{"compound": "ordered Zn0.5Cd0.5P2", "space_group": "Pc", "method": "PBEsol+D3(BJ)", "volume [Å³ per atom]": 20.6}
{"compound": "ordered Al0.6In0.4As", "space_group": "Imm2", "method": "PBEsol", "volume [Å³ per atom]": 24.8}